{"compound": "tetragonal AgLa2Sr", "space_group": "P4mm, no. 99", "system": "neutral missing strontium atom, 32-atom cell", "method": "r²SCAN+SOC", "density of states within about 0.4 eV of the Fermi level [states/eV per atom]": 1.145}
{"compound": "orthorhombic Al4CuPdY2", "space_group": "Amm2, no. 38", "system": "(010) slab, 4.2 Å film", "method": "DFT-PBEsol", "surface energy [J/m²]": 1.59}
{"compound": "Cd4TeS2Se", "space_group": "Cm", "method": "PET-OMat-S (machine-learned potential)", "shear modulus (Hill average) [GPa]": 15.18, "Young's modulus (Hill average) [GPa]": 40.91, "highest zone-centre vibration of the computed cell [cm⁻¹]": 247.5, "energy of mixing from Cd4S3Se and Cd4Te3Se in the Cm structure [meV/atom]": 19.36, "Poisson's ratio (Hill average)": 0.348, "longitudinal speed of sound in a polycrystal [km/s]": 3.579}
{"compound": "Zr2BiAs", "space_group": "P63/mmc", "method": "DFT (LDA)", "density of states within about 0.4 eV of the Fermi level [states/eV per atom]": 0.355}
{"compound": "FeCu2Al4", "space_group": "R-3m", "method": "DFT-r2SCAN", "volume [Å³ per atom]": 13.5}
{"compound": "cubic Ga12FeY4", "space_group": "Im-3m, no. 229", "method": "DFT-r2SCAN", "remark": "doubtful", "density of states within about 0.4 eV of the Fermi level [states/eV per atom]": 0.297, "spin polarisation near the Fermi level [%]": -28.49}
{"compound": "tetragonal ZnCuLa4", "space_group": "P4/mmm, no. 123", "system": "(110) slab, 10.5 Å film", "method": "r²SCAN+SOC", "density of states within about 0.2 eV of the Fermi level [states/eV per atom]": 1.182}
{"compound": "Ba5As2", "space_group": "C2/c", "system": "Sr substituting for Ba (4-fold site), 10% Sr", "method": "optB88-vdW", "density of states within about 0.4 eV of the Fermi level [states/eV per atom]": 0.942}